DFT results

Ni3Sn4 (C2/m), Ni3Sn4-type structure, axes b < c < a, β = 105°, in shear on (001) along [010], other stresses relaxed | r²SCAN | strain normal to the plane (at 1.4% shear strain) 0.0 % | strain normal to the plane (at 3.5% shear strain) 0.0 % | strain normal to the plane (at 7% shear strain) 0.1 % | strain normal to the plane (at 10.5% shear strain) 0.1 % | strain normal to the plane (at 14% shear strain) 0.3 % | strain normal to the plane (at 16.3% shear strain) 0.4 %
Ru2Al3 (I4/mmm), Os2Al3-type structure, in shear on (010) along [100], other stresses relaxed | r²SCAN (remark: past the first instability in r2SCAN) | strain normal to the plane (at 24.5% shear strain) 3.3 % | strain normal to the plane (at 28% shear strain) 4.6 % | strain normal to the plane (at 31.5% shear strain) 6.3 % | strain normal to the plane (at 32.4% shear strain) 7.2 % | strain normal to the plane (at 33.2% shear strain) 7.7 % | strain normal to the plane (at 34.1% shear strain) 8.8 %
GaAs (F-43m), ordered alloy with Ge on 1 of 8 Ga sites, neutral Ga7GeAs8 supercell, space group F-43m, (111)[11-2] shear, all other stress components relaxed | r²SCAN | strain normal to the plane (at 42% shear strain) -1.5 % | strain normal to the plane (at 45.5% shear strain) -2.1 % | strain normal to the plane (at 49% shear strain) -2.7 %
ScN (Fm-3m), sheared along [1-10] on (110), cell otherwise free to relax | r²SCAN | strain normal to the plane (at 1.4% shear strain) 0.0 % | strain normal to the plane (at 3.5% shear strain) 0.1 %
WC (P-6m2), WC-type structure, in shear on (11-22) along [11-2-3], other stresses relaxed | r²SCAN | strain normal to the plane (at 1.4% shear strain) 0.1 % | strain normal to the plane (at 3.5% shear strain) 0.4 % | strain normal to the plane (at 7% shear strain) 0.9 % | strain normal to the plane (at 10.5% shear strain) 1.6 % | strain normal to the plane (at 14% shear strain) 2.4 % | strain normal to the plane (at 17.5% shear strain) 3.4 %
CoFe (Pm-3m), sheared along [001] on (110), cell otherwise free to relax | PBEsol (remark: past the first instability in PBEsol) | strain normal to the plane (at 21% shear strain) 6.4 % | strain normal to the plane (at 24.5% shear strain) 8.0 % | strain normal to the plane (at 28% shear strain) 9.6 % | strain normal to the plane (at 31.5% shear strain) 11.1 %